## amorphous SiO2 with a surface OH density of 4.1 nm⁻², reaction O-H* + SiH2Me2 → O-SiHMe2* + H2 (first ligand exchange), slab area 1.45 nm² per cell
r2SCAN+rVV10 results
remark: one patch of a glass that a learned potential made
H-H distance at the transition state (a bond that the reaction forms): 1.03 Å
saddle-point distance R(Si···O) of the bond formed in the reaction: 1.87 Å
saddle-point distance R(H···O) of the bond formed in the reaction: 1.48 Å
O-H distance at the transition state (a bond that the reaction breaks, shorter of two): 1.04 Å
O-H distance at the transition state (a bond that the reaction breaks, longer of two): 1.18 Å
TS bond length of the scissile Si-H bond: 1.72 Å